## Al(C2H5)F2/CoAl(110) with mixed Al/Co termination
r2SCAN+rVV10//rev-vdW-DF2 results
remark: the same calculation in rev-vdW-DF2 missed its lab check; the slab's lower magnetic state isn't used
E_ads (negative if bound): -1.95 eV
ΔE_form (ref. Al(s), CH4(g), HF(g), H2(g)): -3.07 eV

## individual nickel atom adsorbed on Si(111) whose outermost atoms are each terminated by one hydrogen atom
r2SCAN+rVV10 results
remark: this method missed its lab check on metal adatoms; the adatom is metastable, as it's lower once it enters or rearranges the surface; it lies within the top layers, so is no ordinary adatom
adatom binding energy relative to the free atom (negative = bound): -3.969 eV

## OH/4H-SiC(0001) (1 OH on every top-layer Si), surface O atom (bonded to Si, and to Zr of the adsorbate; 0.1 Å above the adsorbate-free surface's top heavy atom) beside reacted Zr(NMe2)4 (turned into C8H26N4Zr (with H2 from the slab, on O)), adsorbate coverage of 1.02 per nm²
r2SCAN ΔSCF on r2SCAN+rVV10 geometries results
remark: its lab check passed, but had no case like this; an idealized termination; other products may be lower
O 1s XPS peak position on a binding-energy scale zeroed at the adsorbate-free surface's vacuum level and calibrated with one measured line: 535.01 eV

## the reaction Ru(CH3)Cp(CO)* → RuCp(CO)* + CH3* on Ru(0001)
harmonic transition-state theory on rev-vdW-DF2 results
remark: this method missed its lab check on barriers
log10 k_fwd (s⁻¹) at 200 °C: 12.8
log10 k_fwd (s⁻¹) at 300 °C: 12.8
log10 k_fwd (s⁻¹) at 400 °C: 12.9
log10 of the reverse reaction rate per site in s⁻¹ at unit coverages and 300 °C: 5.1